{"compound": "Ga2S2Te", "space_group": "I41md", "system": "uniaxial strain ∥ [100]: -1.5%", "method": "r2SCAN", "elastic strain energy [meV/atom]": 1.148, "tension-positive uniaxial stress [GPa]": -0.941}
{"compound": "ScBiS2", "space_group": "C2/c", "system": "uniaxial strain ∥ [010]: -0.8%", "method": "MACE-MPA-0 (machine-learned potential)", "elastic strain energy [meV/atom]": 0.219, "tension-positive uniaxial stress [GPa]": -0.368}